First-principles data

formation of Mo(NH<sub>2</sub>)Br<sub>3</sub>* and Br* from Mo(NH<sub>2</sub>)Br<sub>4</sub>* on the Mo/N-terminated β-Mo<sub>2</sub>N(001) slab
functional: harmonic transition-state theory on rev-vdW-DF2
remark: this method missed its lab check on barriers
log₁₀ of the forward rate constant k<sub>f</sub> (s⁻¹) at 200 °C: 11.5
log₁₀ of the forward rate constant k<sub>f</sub> (s⁻¹) at 300 °C: 11.7
log₁₀ of the forward rate constant k<sub>f</sub> (s⁻¹) at 400 °C: 11.9
lg(k<sub>rev</sub>/s⁻¹) at 300 °C, site-normalised, unit coverages: 2.9